First-principles data

C11H21N2O5P in P21
functional: r²SCAN+rVV10 shifted to the HSE06 gap
E_onset (direct absorption, α = 1/μm): 5.44 eV
computed offset of the absorption onset above the band gap: 0.04 eV
E_onset (direct absorption, α = 10/μm): 5.44 eV
589 nm absorption coefficient due to k-conserving transitions: 0.00 per μm
theoretical maximum power conversion efficiency of a 0.5 μm thick solar cell from direct absorption: 0.0 %

Cs₃Ca₂I₂Cl₅ in No. 139
functional: r²SCAN+rVV10 shifted to the HSE06 gap
E_onset (direct absorption, α = 1/μm): 5.75 eV
computed offset of the absorption onset above the band gap: 0.14 eV
E_onset (direct absorption, α = 10/μm): 6.12 eV
589 nm absorption coefficient due to k-conserving transitions: 0.00 per μm
theoretical maximum power conversion efficiency of a 0.5 μm thick solar cell from direct absorption: 0.0 %

La₃GdO₄Cl₄ in No. 25
functional: r²SCAN shifted to the HSE06 gap
E_onset (direct absorption, α = 1/μm): 5.93 eV
computed offset of the absorption onset above the band gap: 0.18 eV
E_onset (direct absorption, α = 10/μm): 6.82 eV
589 nm absorption coefficient due to k-conserving transitions: 0.00 per μm
theoretical maximum power conversion efficiency of a 0.5 μm thick solar cell from direct absorption: 0.0 %

K₃Nd(PO₄)₂ in No. 11
functional: r²SCAN shifted to the HSE06 gap
remark: 4f levels left out
E_onset (direct absorption, α = 1/μm): 6.99 eV
computed offset of the absorption onset above the band gap: 0.28 eV
E_onset (direct absorption, α = 10/μm): 7.37 eV
589 nm absorption coefficient due to k-conserving transitions: 0.00 per μm
theoretical maximum power conversion efficiency of a 0.5 μm thick solar cell from direct absorption: 0.0 %

KNa2GaI4 in P2/m
functional: r²SCAN+rVV10 shifted to the HSE06 gap
E_onset (direct absorption, α = 1/μm): 3.76 eV
computed offset of the absorption onset above the band gap: 0.12 eV
E_onset (direct absorption, α = 10/μm): 4.11 eV
589 nm absorption coefficient due to k-conserving transitions: 0.00 per μm
theoretical maximum power conversion efficiency of a 0.5 μm thick solar cell from direct absorption: 0.4 %

LiHP₂O₆ in No. 15
functional: r²SCAN shifted to the HSE06 gap
E_onset (direct absorption, α = 1/μm): 8.40 eV
computed offset of the absorption onset above the band gap: 0.65 eV
E_onset (direct absorption, α = 10/μm): 9.55 eV
589 nm absorption coefficient due to k-conserving transitions: 0.00 per μm
theoretical maximum power conversion efficiency of a 0.5 μm thick solar cell from direct absorption: 0.0 %

RbYZnBr₆ in No. 149
functional: r²SCAN+rVV10 shifted to the HSE06 gap
E_onset (direct absorption, α = 1/μm): 4.71 eV
computed offset of the absorption onset above the band gap: 0.08 eV
E_onset (direct absorption, α = 10/μm): 5.09 eV
589 nm absorption coefficient due to k-conserving transitions: 0.00 per μm
theoretical maximum power conversion efficiency of a 0.5 μm thick solar cell from direct absorption: 0.0 %

RbEuCl₃ in No. 161
functional: r²SCAN+rVV10 shifted to the HSE06 gap
E_onset (direct absorption, α = 1/μm): 3.74 eV
computed offset of the absorption onset above the band gap: 0.68 eV
E_onset (direct absorption, α = 10/μm): 3.94 eV
589 nm absorption coefficient due to k-conserving transitions: 0.00 per μm
theoretical maximum power conversion efficiency of a 0.5 μm thick solar cell from direct absorption: 1.1 %

Rb2CaThO4 in P2/m
functional: r²SCAN shifted to the HSE06 gap
E_onset (direct absorption, α = 1/μm): 5.06 eV
computed offset of the absorption onset above the band gap: 0.48 eV
E_onset (direct absorption, α = 10/μm): 5.96 eV
589 nm absorption coefficient due to k-conserving transitions: 0.00 per μm
theoretical maximum power conversion efficiency of a 0.5 μm thick solar cell from direct absorption: 0.0 %

La2NiTiO6 in R-3
functional: r²SCAN+U shifted to the HSE06 gap
E_onset (direct absorption, α = 1/μm): 4.61 eV
computed offset of the absorption onset above the band gap: 0.06 eV
E_onset (direct absorption, α = 10/μm): 4.70 eV
589 nm absorption coefficient due to k-conserving transitions: 0.00 per μm
theoretical maximum power conversion efficiency of a 0.5 μm thick solar cell from direct absorption: 0.0 %

Ba₂ZnGe₂OS₆ in No. 113
functional: r²SCAN shifted to the HSE06 gap
E_onset (direct absorption, α = 1/μm): 3.51 eV
computed offset of the absorption onset above the band gap: 0.15 eV
E_onset (direct absorption, α = 10/μm): 4.39 eV
589 nm absorption coefficient due to k-conserving transitions: 0.00 per μm
theoretical maximum power conversion efficiency of a 0.5 μm thick solar cell from direct absorption: 1.2 %

Ge₂Br₃F in No. 12
functional: r²SCAN+rVV10 shifted to the HSE06 gap
E_onset (direct absorption, α = 1/μm): 3.48 eV
computed offset of the absorption onset above the band gap: 0.20 eV
E_onset (direct absorption, α = 10/μm): 3.93 eV
589 nm absorption coefficient due to k-conserving transitions: 0.00 per μm
theoretical maximum power conversion efficiency of a 0.5 μm thick solar cell from direct absorption: 1.3 %

AgGa2O2(AsO4) in C2/c
functional: r²SCAN shifted to the HSE06 gap
E_onset (direct absorption, α = 1/μm): 4.10 eV
computed offset of the absorption onset above the band gap: 0.93 eV
E_onset (direct absorption, α = 10/μm): 5.46 eV
589 nm absorption coefficient due to k-conserving transitions: 0.00 per μm
theoretical maximum power conversion efficiency of a 0.5 μm thick solar cell from direct absorption: 0.4 %

tetragonal tungsten bronze K₂YNb₅O₁₅
functional: r²SCAN shifted to the HSE06 gap
E_onset (direct absorption, α = 1/μm): 3.98 eV
computed offset of the absorption onset above the band gap: 0.68 eV
E_onset (direct absorption, α = 10/μm): 4.34 eV
589 nm absorption coefficient due to k-conserving transitions: 0.00 per μm
theoretical maximum power conversion efficiency of a 0.5 μm thick solar cell from direct absorption: 0.1 %

C14H17IO3 in P-1
functional: r²SCAN+rVV10 shifted to the HSE06 gap
E_onset (direct absorption, α = 1/μm): 4.90 eV
computed offset of the absorption onset above the band gap: 0.02 eV
E_onset (direct absorption, α = 10/μm): 5.02 eV
589 nm absorption coefficient due to k-conserving transitions: 0.00 per μm
theoretical maximum power conversion efficiency of a 0.5 μm thick solar cell from direct absorption: 0.0 %

CaSbO2I in Cmcm
functional: r²SCAN shifted to the HSE06 gap
E_onset (direct absorption, α = 1/μm): 4.16 eV
computed offset of the absorption onset above the band gap: 0.60 eV
E_onset (direct absorption, α = 10/μm): 4.53 eV
589 nm absorption coefficient due to k-conserving transitions: 0.00 per μm
theoretical maximum power conversion efficiency of a 0.5 μm thick solar cell from direct absorption: 0.0 %